zinc-blende ZnS(110) with as many H2S as top-layer Zn, one in three dissociated to SH and H, C atom (in C2H5Zn; bonded to 3 H and C) of the adsorbed product of the step S-H* + ZnEt2 → S-ZnEt* + C2H6, coverage 0.82 × 10¹⁴ cm⁻²
functional: HSE06 ΔSCF on r2SCAN+rVV10 geometries
remark: its lab check passed, but had no case like this; the surface is metastable, as it has a lower form; the product may have lower forms
C 1s core-level binding energy (CLBE, from the surface's pre-adsorption vacuum level, aligned to one measured peak): 288.76 eV

rhombohedral YOF, vanadium replacing Y
functional: r2SCAN
number of unpaired electrons in the +2 charge state: 0.0
number of unpaired electrons in the +1 charge state: 1
number of unpaired electrons in the 0 charge state: 2
number of unpaired electrons in the -1 charge state: 3
number of unpaired electrons in the -2 charge state: 4
number of unpaired electrons in the -3 charge state: 3

ordered Hf0.5Zr0.5O2 (#7), O_i–W_Hf, polar orthorhombic phase, Hf and Zr in alternate (001) planes, charge +1, spin 1/2, about C1 symmetry, nucleus: O with 1 W at 2.04 Å, 2 Zr at 2.15 to 2.34 Å and 1 Hf at 2.49 Å, 2.57 Å from the atom with the most spin
functional: PBEsol on HSE06 geometries
remark: this charge is never the stable one
¹⁷O isotropic hyperfine coupling constant: -3.34 MHz
anisotropic ¹⁷O hyperfine coupling constant b (A∥ = a + 2b): -3.36 MHz
CQ(¹⁷O): -2.53 MHz
Voronoi atomic spin population ρ: 0.017 electrons

rupture of the Si-N bond of Si(NH2)(OH)2-N(SiH3)2 (cluster model of silicon nitride) in aqueous solution by the anion HO2⁻ with its O-O bond kept, 3 added explicit waters, c(etchant) = 1 mol/L, along the associative path
functional: LC-ωPBE-D3(BJ)/SMD//B3LYP-D4
remark: this method missed its lab check
G_rel of the 3rd intermediate (adduct, T = 25 °C, zero at isolated reactants): 1.8 kJ/mol
free energy of the adduct INT4 relative to the isolated reactants at 25 °C: 40.9 kJ/mol
relative Gibbs energy of transition state 5 (Si–N scission, 25 °C, separated reactants = 0): 44.6 kJ/mol
ΔG of the product complex vs. separated reactants (25 °C): -25.4 kJ/mol

O vacancy with 2 La in place of 2 Hf beside it near the interface of amorphous HfO2 on monolayer WSe2, a-HfO2 side of interface 1, d = 2.0 Å
functional: r2SCAN+rVV10
remark: one site in one model; shallow levels aren't counted
q (stable for all EF in the 1L-WSe2 gap): 0.00 e

F-covered α-cristobalite SiO2(101), 4.9 F per nm², ligand transfer F* + HBr → Br* + HF, which hands Br to a top Si atom (originally bonded to 3 O and 1 F), surface area of 1.63 nm² per cell
functional: transition-state theory on rev-vdW-DF2//r2SCAN+rVV10
remark: r2SCAN+rVV10 missed its lab check on barriers
log10 r (r in s⁻¹ per free site) from the gas phase at 1 Torr, 150 °C: -15.8
log10 r (r in s⁻¹ per free site) from the gas phase at 1 Torr, 250 °C: -12.3
log10 r (r in s⁻¹ per free site) from the gas phase at 1 Torr, 350 °C: -9.9
log10 of the rate constant (s⁻¹) from the adsorbed state at 150 °C: -8.6
log10 of the rate constant (s⁻¹) from the adsorbed state at 250 °C: -4.8

ZrSiO4 (I41/amd), vacancy of O next to interstitial H, charge -3
functional: r2SCAN
Bader partial charge q on one silicon atom lying 1.4 Å from the defect center: 1.78 e
Bader partial charge q on one zirconium atom lying 1.6 Å from the defect center: 1.93 e
Bader partial charge q on one zirconium atom lying 2.1 Å from the defect center: 2.33 e
Bader partial charge q on one oxygen atom lying 2.3 Å from the defect center: -1.46 e
Bader partial charge q on one oxygen atom lying 2.5 Å from the defect center: -1.51 e
Bader charge on a single O atom at 2.6 Å from the defect centre, the lower of 2 distinct values there: -1.49 e

reaction Al(C2H5)(EtCp)* → Al(C2H5)* + (EtCp)* on Al-terminated NiAl(100)
functional: harmonic transition-state theory on r2SCAN+rVV10//rev-vdW-DF2
remark: the same calculation in rev-vdW-DF2 missed its lab check on barriers; no saddle, as the path falls straight to the products
log10(k_rev/s⁻¹) at 300 °C, per site at unit coverages: 0.8

cubic BN (F-43m) with Mg/(Mg+B) = 3.12% (2.7×10²¹ cm⁻³), regularly spaced neutral dopants, constrained to the pristine r2SCAN cell, no SO coupling
functional: HSE06 on r2SCAN geometries
remark: not checked against measurements; unreliable, as the coarse k-mesh may polarize the carriers falsely; its carriers are neither clearly free nor bound
net magnetisation per impurity atom: 1 Bohr magnetons
Mg local moment: 0.03 Bohr magnetons
contribution of Mg's neighbours to the magnetic moment: 0.40 Bohr magnetons

Mo (#229), ordered substitutional alloy with Pd occupying 1/16 of the Mo sites, Mo15Pd cell in Pm-3m, no net charge, uniaxial-stress tension in [100], other stress components zero
functional: r2SCAN
[010] lateral strain at a longitudinal tensile strain of 1%: -0.3 %
[010] lateral strain at a longitudinal tensile strain of 2.5%: -0.7 %
[010] lateral strain at a longitudinal tensile strain of 5%: -1.4 %
[010] lateral strain at a longitudinal tensile strain of 7.5%: -2.1 %
[010] lateral strain at a longitudinal tensile strain of 10%: -2.9 %
[010] lateral strain at a longitudinal tensile strain of 11.2%: -3.3 %

ZrCl4⁻ formation through loss of neutral NH3 in DEA to gaseous ZrCl4(NH3)
functional: CCSD(T)//ωB97X-D3(BJ)
remark: not checked against measurements
reaction threshold energy from thermochemistry at 0 K: -0.63 eV

missing O atom with F added, near the boundary of amorphous ZrO2 on amorphous Al2O3, a-ZrO2 side of interface 1, d = 0.6 Å
functional: HSE06
remark: one site in one model; a lower structure may be missing; not checked against measurements
energy change on passivation, atoms exchanged with F2 molecules, Fermi level at midgap of amorphous ZrO2 (negative if exothermic): -3.94 eV
passivation reaction energy at the midgap Fermi level of amorphous ZrO2, HF consumed and 1/2 H2 formed (negative if exothermic): -1.04 eV

clean rutile-type SnO2(110), etch step *OH + *OH → *O + H2O(g) (H2O forming from OH and a neighbouring OH; once the site has reacted with 2 HCl), simulation cell of 1.29 nm²
functional: RPBE//r2SCAN+rVV10
remark: not checked against measurements; other bonds change too; sensitive to the slab's thickness; the initial surface may have a lower form
reaction energy (to the separated products, at the best site found): 1.61 eV

polar orthorhombic (Pca21) Hf0.5Zr0.5O2 with Sc on 6.25% of the cation sites and H on 3.12% of the anion sites, stress-free, one quasi-random Hf15Zr15Sc2O62H2 cell, uniform polarization reversal through the tetragonal structure
functional: HSE06 on r2SCAN+rVV10 geometries
remark: not checked against measurements
polarization reversal barrier: 56.6 meV per formula unit

the product complex of the gas-phase ligand exchange ZrH3F + SiH4 → ZrH4 + SiH3F, singlet
functional: ωB97X-D3(BJ)
entropy relative to the separated reactants at 298 K and 1 bar: -141.6 J/(mol K)
bond length d_Zr–Si of the additional bond between the two reacting species: 2.61 Å
Mayer bond order of the additional Zr–Si bond between the two reactants: 0.61
bond length d_Zr–H of the additional bond between the two reacting species: 2.10 Å
Mayer bond order of the additional Zr–H bond between the two reactants: 0.28
bond length d_H–Si of the additional bond between the two reacting species: 1.71 Å

amorphous phase of MgAl2O4, one triplet O2 molecule, at one cell's bottleneck, in a ring of 5 Al and 5 O atoms, centred 1.21 Å from the nearest atom of the undisturbed glass, closest contact O to Al 2.15 Å
functional: rev-vdW-DF2 on r2SCAN+rVV10 geometries
remark: not checked against measurements; a learned potential made the glass; bonds of the glass change; the search can miss sites where the gas takes an electron or reacts; for the intact gas, which may also react with the glass; the gas is partly an ion, which semilocal DFT favours; a lower path may be missing
ETS − E_gas for permeation (TS: highest point of the easiest path through the glass, gas: free-gas reference state): 3.26 eV
overall diffusion barrier along the optimal minimum-energy path (MEP) through the glass, referenced to the lowest-energy site: 2.89 eV

alpha-Al2O3 (R-3c), C on O's site next to Ca on Al's site, charge 0, spin 1/2, about C1 symmetry, nucleus: O with 4 Al at 1.85 to 1.96 Å, 2.58 Å from the atom with the most spin
functional: r2SCAN on HSE06 geometries
remark: this charge is never the stable one
CQ(¹⁷O): 2.39 MHz
Voronoi atomic spin population ρ: 0.045 electrons

extra Y atom in amorphous hydrogenated SiC (SiC:H) containing 42% H, charge state q = +1, arithmetic mean over cells
functional: r2SCAN
remark: the glass is a bond-switching model
total magnetic moment at the transition state of migration: 0.0 Bohr magnetons
shortest interatomic distance to Y at the migration transition state: 1.95 Å
E_strain of the glass (transition state of migration): 4.14 eV

the gas-phase protolysis RuH2F3 + H2 → RuH3F2 + HF
functional: ωB97M-V//ωB97X-D3(BJ)
remark: this method missed its lab check on transition metals' reaction enthalpies; a species has a lower, rearranged form; a species is a high-lying doublet, not what would really form
ΔrH(298 K): -149.8 kJ/mol
ΔG_rxn (100 °C, 1 bar): -160.2 kJ/mol
ΔG_rxn (200 °C, 1 bar): -163.1 kJ/mol
ΔG_rxn (300 °C, 1 bar): -165.9 kJ/mol
ΔG_rxn (400 °C, 1 bar): -168.7 kJ/mol

oxygen interstitial (O_i) in the vicinity of the interface between HfO2/SiO2 and Si0.5Ge0.5(001) coherently strained to silicon, 0.8 Å into the amorphous SiO2 from interface 1, the upper (001) face of Si0.5Ge0.5, bound to 2 silicon atoms in charge 0 and 2 in charge -2
functional: r2SCAN
remark: one site in one model; one charge is only metastable; includes a wider rearrangement of the stack; its rebonding leaves an atom further out short of a bond; not converged with the cell's size; its depth differs with its charge; the same calculation in HSE06 missed its lab check
trap energy ET − EV for the -1/-2 transition, with respect to the Si0.5Ge0.5 valence band: 0.57 eV

bare (-111) surface of monoclinic ZrO2, surface Zr atom (bonded to 6 O, and to Cl of the adsorbate; 1.3 Å below the adsorbate-free surface's top heavy atom; one of 3 alike) beside reacted SOCl2 (split into ClOS (on O and Zr) and Cl (on Zr)), coverage 0.75 × 10¹⁴ cm⁻²
functional: r2SCAN ΔSCF on r2SCAN+rVV10 geometries
remark: its lab check passed, but had no case like this; its calibration, in a metal, may not carry over; other products may be lower; less sure for a transition metal in a compound
Zr 3d5/2 core-level binding energy (CLBE, from the surface's pre-adsorption vacuum level, aligned to one measured peak): 186.80 eV

TiI4 adsorbed on Al-terminated γ-TiAl(110) precovered with 8.8 CH3 per nm², in-plane cell area 1.37 nm²
functional: RPBE//rev-vdW-DF2
remark: the same calculation in rev-vdW-DF2 missed its lab check on clean surfaces; the surface itself rearranges; may include the slab's own magnetism; the layer rearranges into a lower form than its reference; the layer has a lower arrangement that the search missed; the search may have missed a lower arrangement of the layer; may include a further rebuilding of the surface; the layer is metastable; it binds differently on the clean surface
shift in adsorption energy vs. the clean surface (positive if weaker): 0.52 eV

B1 MgO, B_Mg–Al_Mg, charge +2, atom: O with 1 B at 1.41 Å and 4 Mg at 2.17 to 2.25 Å, 1.4 Å from the defect
functional: HSE06 ΔSCF on r2SCAN geometries
remark: such values missed their lab check
EB(O 1s) − EB(O 1s, perfect crystal): 2.66 eV

reaction Ti(N(CH3)2)4(g) + 2 SiH3CH3(g) → TiSi2(s) + 2 HN(CH3)2(g) + 2 CH3NCH2(g) + 2 H2(g) + 2 CH4(g)
functional: optB88-vdW//rev-vdW-DF2
remark: this method missed its lab check, putting depositions too far uphill
ΔE_elec of reaction: 2.22 eV
thermodynamic driving force as ΔG of reaction at 200 °C, each gas at 1 bar: -0.89 eV
thermodynamic driving force as ΔG of reaction at 300 °C, each gas at 1 bar: -1.51 eV
thermodynamic driving force as ΔG of reaction at 400 °C, each gas at 1 bar: -2.13 eV

amorphous indium zinc oxide with an atomic In:Zn ratio of 2:1, O atom (bonded to 4 In at 2.11 to 2.40 Å), defect-free, melt-quenched sample 5
functional: r2SCAN with semicore states
remark: such values missed their lab check; a learned potential made the glass
oxygen-17 quadrupolar coupling C_Q: 2.89 MHz

I adatom on I-precovered (5.9 per nm²), Si-terminated Mo3Si(110), in-plane cell area 1.35 nm²
functional: RPBE//rev-vdW-DF2
remark: the same calculation in rev-vdW-DF2 missed its lab check on clean surfaces
ΔE_ads (negative for stable adsorption): -0.45 eV
shift in adsorption energy vs. the clean surface (positive if weaker): 1.57 eV

amorphous indium gallium oxide with an atomic In:Ga ratio of 2:1, In atom (bonded to 6 O; 3.82 Å from the defect) at an O vacancy holding one H (charge +1; as H on metal; the missing O was bonded to 3 In and 1 Ga; nearest metals In at 2.2 Å, In at 2.2 Å, In at 2.2 Å, Ga at 2.3 Å and Ga at 4.0 Å)
functional: r2SCAN
remark: such values missed their lab check, which had only other elements; a learned potential made the glass
¹¹⁵In NMR quadrupolar coupling parameter C_Q: 172 MHz
asymmetry parameter of the nuclear quadrupole interaction: 0.89

B- and P-doped silica glass with B:P:Si = 3:2:14 (simulated as Si28B6P4O75), reaction P-O + HCl → P-Cl + H-O of one molecule with one P-O bond, local environment of one typical 1.57 Å bond: 4 O around the attacked P, 1 P and 1 Si around the departing O, with a 123° bond angle at the latter
functional: PBE0-D3(BJ) on r2SCAN+rVV10 geometries
remark: the same calculation in r2SCAN+rVV10 missed its lab check on reaction energies; the glass is a bond-switching model
energy of the product minus that of the free molecule plus the empty glass: 0.77 eV

β-Si3N4(0001) with NH2 and NH coverages of 6.0 and 6.0 nm⁻², band of the wag of NH2 bonded to Hf and Si (the higher in wavenumber of 2 such; one mode per cell) at the reacting site after the step N-H* + N-Hf(NH2)3* → (N)2Hf(NH2)2* + NH3 (earlier: HfCl4 binds at N-H and loses Cl as HCl, then NH3 replaces the grafted group's Cl with NH2, releasing HCl (three times)), in-plane cell area of 1.5 nm²
functional: r2SCAN+rVV10
remark: the product may have lower forms
relative weight of the specified vibration in the band: 62 %

InGaZnO4 (#10), Sn_In–N_O, with cation ordering, the In site having 6 O at 2.19 Å on average and the O site 1 Ga + 3 In at 2.15 Å on average, spin moment 1 μB at charge +1 and 0 μB at charge 0
functional: r2SCAN + one-dimensional multiphonon theory with HSE06 coupling
remark: the pair isn't bound at some charges; other routes probably dominate; such values missed their lab check badly, and real capture can be far faster
direct MPE electron capture cross section at 300 K (initial charge +1): 2.8e-19 cm²

diffusion of the interstitial H along the coincidence interface of Si-terminated CoSi2(111) with Ru(0001), domain matching at 7:13 surface unit cells, 5.2° twist, Ru carrying strains of 2% and 2%
functional: RPBE
remark: the same calculation in r2SCAN missed its lab check; an idealized interface
migration energy along [-101]: 0.44 eV
migration energy along [1-21]: 0.44 eV
lowest-direction migration energy relative to bulk: 0.23 eV
migration barrier in the easiest direction minus the bulk's, plus the segregation energy: -0.51 eV

clean TiN(100) slab, C atom (in C2H5; bonded to 2 H and C, and to Ti of the surface) of the adsorbed product of the step AlEt3 → AlEt2* + Et*, coverage 0.86 × 10¹⁴ cm⁻²
functional: RPBE ΔSCF on r2SCAN+rVV10 geometries
remark: not checked against measurements; the product may have lower forms
core-level C 1s binding-energy shift (relative to C bonded to 3 H and C in gaseous AlEt3, after adding the adsorbate-free surface's work function): -4.37 eV